DFT results

Neutral Va(O) (site 2 of 3) in theta-Al2O3 (30-site supercell, μ_Al at the Al-rich limit) was studied in SevenNet-l3i5 (machine-learned potential), where its energy of formation equals 1.70 eV. Within r²SCANh+D4, CdZn2O3 (Imm2) is found to have a theoretical maximum bandgap in the neighbourhood of the Fermi energy of 1.396 eV and a theoretical highest occupied to lowest unoccupied eigenvalue gap of 1.396 eV.